Simulation summary

| compound | case | theory | remark | +1/0 CTL referenced to the VBM of amorphous Si3N4 [eV] |
|---|---|---|---|---|
| N dangling bond (backed by two Si) with added H near the interface of SiO2 on Si3N4 (model 2) | 1.2 Å deep in a-Si3N4, measured from interface 2 | HSE06 | one site in one model; one charge is only metastable; a lower structure may be missing; this method missed its lab check | -1.59 |